Formula & Space group & Method & Unscreened Drude plasma energy [eV] & Lowest bare plasma energy over all polarisations [eV] & Position of the lowest plasmon resonance [eV] & Negative of the ratio of the real to the imaginary part of the permittivity at 633 nm & Percentage of solar radiation absorbed by an opaque slab [%] & Light transmittance τ_v of a 10 nm layer [%] \\
\hline
Sr2IrInN & P4/mmm & DFT (r2SCAN) & 4.99 & 4.66 & 12.31 & 1.5 & 35 & 53 \\